DFT results

compound; space group; functional; remark; energy of mixing ΔE_mix (reference states: KBiSSe and KSbSSe, both in space group Cm) [meV atom⁻¹]
K4Bi3SbS4Se4; Cm, #8; r2SCAN meta-GGA; doubtful: it includes the strain energy of another functional's geometry; 1.859